crystal	symmetry	case	method	surface energy per unit area [J m-2]
MgPd4Cu3(1 0 1)	P4/mmm, No. 123	terminated by a half layer of MgCu, with 2 Pd beneath	DFT-r2SCAN	1.80
Cs2PSe5(1 0 1)	P-1, No. 2	Cs-terminated, with 3 Se beneath	r2SCAN+rVV10	0.20